COOH adsorbed on the (111) surface of rhodium precovered with 1.3 hfac per nm², 1.57 nm² cell, hfac: hexafluoroacetylacetonate
functional: optB88-vdW//rev-vdW-DF2
remark: the same calculation in rev-vdW-DF2 missed its lab check on clean surfaces
formation energy w.r.t. H2O(g) + CH4(g) + H2(g): 0.86 eV